Calculated properties

Crystal	Symmetry	Case	Functional	Remark	Result
AgBi₂Se₃Cl	#11	vanadium at the Bi position, crystallographic site 2e at (0.53, 0.25, 0.34), synthesis conditions most favoring the defect	r2SCAN+rVV10 with HSE06 band edges	-	midgap formation energy 1.29 eV
Sc₃In₃ZrSe₈	#166	Zr vacancy (V_{Zr})	r2SCAN+rVV10 with HSE06 band edges	further charges may be stable	charge-state transition level (3-/4-) referenced to the VBM 0.06 eV; charge-state transition level (3-/4-) under the CBM 0.24 eV
YAuAl₃	#107	(1 0 1) facet, top layer half a plane of Y, then Al	r²SCAN	-	work function Φ 3.64 eV
Ba₃Sc(CO₃)F₇	#63	F vacancy (V_{F}), Wyckoff position 16h (0.12, 0.24, 0.5)	r2SCAN with HSE06 band edges	-	unpaired electron count at charge +1 0.00; unpaired electron count at charge 0 1; unpaired electron count at charge -1 0.00
27R-silicon carbide	-	B at the Si position (B_{Si}), 3a (0, 0, 0.44), allowed μ_i giving the lowest defect ΔH_f	r2SCAN with HSE06 band edges	further charges may be stable	midgap formation energy 1.51 eV
rutile germanium dioxide	#136	Al–Ga complex (Al_{Ge}–Ga_{Ge})	r²SCAN	-	E_b for Al_{Ge}′ + Ga_{Ge}′ → (Al_{Ge}–Ga_{Ge})′′ (positive = bound) -0.36 eV
monoclinic lanthanum borate	-	Be at the B position (Be_{B})	r2SCAN with HSE06 band edges	-	PL FWHM (300 K, electron capture, initial charge 0) 0.80 eV
monoclinic silicon arsenide	-	C at the As position (C_{As}), atomic position 4i: 0.33, 0, 0.33	r2SCAN+rVV10 with HSE06 band edges	-	PL FWHM (300 K, electron capture, initial charge 0) 0.21 eV